Simulation summary

BiSbSe3, ultrathin sheet, isotropic in-plane strain of +1% by PET-OMat-S (machine-learned potential) => energy difference ΔE with respect to the unstrained lattice 1.358 meV atom⁻¹, average in-plane stress (tensile positive) 0.724 N/m
B4Co3Ni5 in Amm2, (001) biaxial strain, ε = -2% by PET-OMat-S (machine-learned potential) => energy difference ΔE with respect to the unstrained lattice 9.953 meV atom⁻¹, direction-averaged in-plane stress σip (positive for tension) -9.455 GPa
HfTi3C2N2 in Pmm2, -1.5% uniaxial strain along [010] by GFN1-xTB (tight binding) => energy difference ΔE with respect to the unstrained lattice 2.341 meV atom⁻¹, longitudinal stress in uniaxial tension (+) or compression (−) -5.787 GPa
O4SiZr in F-43m, (110) biaxial strain, ε = -1.5% by rigid-ion Morse (force field) => energy difference ΔE with respect to the unstrained lattice 3.636 meV atom⁻¹, direction-averaged in-plane stress σip (positive for tension) -1.553 GPa
B2C2La in P4/mbm, +1.5% [110] uniaxial strain by PET-OMAD-S (machine-learned potential) => energy difference ΔE with respect to the unstrained lattice 3.713 meV atom⁻¹, longitudinal stress in uniaxial tension (+) or compression (−) 6.317 GPa
In4PAs3 in Pmm2, +1.2% biaxial strain in the (001) plane by PBEsol => energy difference ΔE with respect to the unstrained lattice 1.625 meV atom⁻¹, direction-averaged in-plane stress σip (positive for tension) 0.823 GPa
SnGe4Si in P3m1, -0.75% biaxial strain in the (11-20) plane by PBE => energy difference ΔE with respect to the unstrained lattice 0.987 meV atom⁻¹, direction-averaged in-plane stress σip (positive for tension) -0.934 GPa
Co3FeMnNi3 in P4mm, +2% [110] uniaxial strain by PET-OMat-S (machine-learned potential) => energy difference ΔE with respect to the unstrained lattice 2.762 meV atom⁻¹, longitudinal stress in uniaxial tension (+) or compression (−) 3.809 GPa
Si2GeO6 in C222, -0.8% biaxial strain in the (001) plane by rigid-ion Morse (force field) => energy difference ΔE with respect to the unstrained lattice 0.782 meV atom⁻¹, direction-averaged in-plane stress σip (positive for tension) -1.056 GPa
bromellite (BeO), sheared by +3.38% between the [0001] and [11-20] axes by TPSS => energy difference ΔE with respect to the unstrained lattice 3.412 meV atom⁻¹, shearing stress 4.615 GPa
Co3Cu3Pt2 in P4mm, sheared by +1.8% between the [001] and [110] axes by MACE-MPA-0 (machine-learned potential) => energy difference ΔE with respect to the unstrained lattice 1.308 meV atom⁻¹, shearing stress 1.832 GPa
PtSn4 in Ccce, (001) biaxial strain, ε = +1% by r²SCAN (remark: doubtful) => energy difference ΔE with respect to the unstrained lattice 1.846 meV atom⁻¹